Calculated properties

Calculations on an O atom (bonded to 2 Ga and 2 Zn; 2.80 Å from the defect) at an O vacancy holding one H (charge +1; as H on metal; the missing O was bonded to 1 In, 1 Ga and 2 Zn; nearest metals Zn at 2.1 Å, Ga at 2.1 Å, In at 2.1 Å, Zn at 2.3 Å and Zn at 3.3 Å) in am-InGaZnO4 with LAK on r2SCAN geometries (remark: such values missed their lab check; a learned potential made the glass) yield a C_Q(¹⁷O) of -2.82 MHz.